Simulation summary

Q: What does DFT (r2SCAN) give for an O vacancy with added N near the interface of amorphous SiO2 on amorphous InGaZnO4 (model 2) (0.4 Å into the amorphous SiO2 from interface 1) (remark: one site in one model; includes a wider rearrangement of the stack; not checked against measurements)?
A: The passivation energy with respect to molecular N2 for EF at midgap of amorphous InGaZnO4 (exothermic < 0) is 0.58 eV and the passivation reaction energy at the midgap Fermi level of amorphous InGaZnO4, NH3 consumed and 3/2 H2 formed (negative if exothermic) is 1.57 eV.